Computed values

Ag8Ge, (100)-oriented film, roughly 9 angstroms thick | DFT (LDA) | DOS near EF (about ±0.2 eV): 0.271 states/eV per atom
In2GaAlAs4 [P-4m2], P_As defect (next to 2 Ga and 2 In), 1 of 16 replaced | HISS+SOC | theoretical widest band gap in the vicinity of the Fermi level: 1.469 eV | theoretical energy of the lowest unoccupied state relative to the highest occupied state: 1.469 eV